## Se2Sr3Te (P-3m1)
r²SCAN+rVV10 results
hole mass (in the ab plane): 0.68 m_e
hole mass (along c): 1.9 m_e

## olivine GeMgMnO4
r²SCAN+U results
hole mass (along b): 12 m_e
hole mass (along c): 28 m_e

## BiCoO5Sn (C2/c)
r²SCAN+U results
hole mass (at 10° from a): 1.9 m_e
hole mass (along b): 8.0 m_e
hole mass (at 10° from the normal to the ab plane): 15 m_e

## cuspidine (Ca4F2O7Si2)
r2SCAN meta-GGA results
hole mass (at 7° from a): 2.9 m_e
hole mass (at 7° from the normal to the ab plane): 19 m_e

## Bi2ClGdO4 (P4/mmm)
r2SCAN meta-GGA results
hole mass (in the ab plane): 0.81 m_e
hole mass (along c): 9.5 m_e

## Al2N4Sr3 (C2/c)
r2SCAN meta-GGA results
hole mass (at 4° from the normal to the ab plane): 0.80 m_e
hole mass (along b): 2.1 m_e
hole mass (at 4° from a): 7.2 m_e

## Ca2FeO6Sb (P21/c)
r²SCAN+U results
hole mass (at 2° from the normal to the ab plane): 0.88 m_e
hole mass (along b): 1.9 m_e
hole mass (at 2° from a): 2.0 m_e

## RbTiBr5 (Imm2)
r²SCAN+rVV10 results
hole mass (along a): 1.4 m_e
hole mass (along b): 2.5 m_e
hole mass (along c): 6.5 m_e

## AlGeTe3 (P-31m)
r²SCAN+rVV10 results
hole mass (in the ab plane): 0.40 m_e
hole mass (along c): 1.4 m_e

## AlCuMg2Se4 (I-42m)
r2SCAN meta-GGA results
hole mass (in the ab plane): 3.5 m_e
hole mass (along c): 3.0 m_e

## BeTe2Zn (Pmc21)
r²SCAN+rVV10 results
hole mass (along a): 0.26 m_e
hole mass (along b): 0.99 m_e
hole mass (along c): 1.0 m_e

## AgGe4Rb3 (Pmmn)
r2SCAN meta-GGA results
hole mass (along c): 0.16 m_e
hole mass (along a): 1.2 m_e

## La2Na3S6Sm (C2/m)
r²SCAN+rVV10 results
hole mass (normal to the ab plane): 0.99 m_e
hole mass (along a): 2.3 m_e
hole mass (along b): 2.3 m_e

## CuNpCl6 (C2/m)
r²SCAN+rVV10 results
hole mass (along [101]): 4.7 m_e
hole mass (along b): 19 m_e
hole mass (along [10−1]): 23 m_e

## Cl3La5O10Se2 (C2/m)
r2SCAN meta-GGA results
hole mass (along b): 1.1 m_e
hole mass (along a): 12 m_e

## O6PdRhSr2 (C2/m)
r2SCAN meta-GGA results
hole mass (along [10−1]): 1.9 m_e
hole mass (at 20° from the normal to the ab plane): 2.7 m_e
hole mass (along b): 2.8 m_e

## CeMgS3 (P21/m)
r2SCAN meta-GGA results
hole mass (at 10° from [10−1]): 0.25 m_e
hole mass (along b): 0.51 m_e
hole mass (at 12° from [101]): 0.78 m_e

## C5H4N2O5Pb (P21/c)
r²SCAN+rVV10 results
hole mass (along b): 3.2 m_e
hole mass (at 5° from c): 5.6 m_e
hole mass (at 5° from the normal to the bc plane): 8.0 m_e

## F2IKPb (Cmcm)
r2SCAN meta-GGA results
hole mass (along a): 0.64 m_e
hole mass (along c): 0.86 m_e

## CFNSSn (Pnma)
r²SCAN+rVV10 results
hole mass (along b): 0.88 m_e
hole mass (along a): 1.0 m_e
hole mass (along c): 2.3 m_e

## TlFeSe2 (C2/m)
r²SCAN+rVV10 results
hole mass (along b): 0.86 m_e
hole mass (along a): 1.1 m_e
hole mass (normal to the ab plane): 2.6 m_e

## C8H22I6N2 (P-1)
r²SCAN+rVV10 results
hole mass (at 22° from a): 1.3 m_e
hole mass (at 16° from [10−1]): 6.8 m_e
hole mass (at 8° from b): 42 m_e

## Pr2PuN4 (Pbam)
r2SCAN meta-GGA results
hole mass (along c): 3.6 m_e

## F6NaRbSn (Pbcn)
r2SCAN meta-GGA results
hole mass (along c): 21 m_e
hole mass (along a): 41 m_e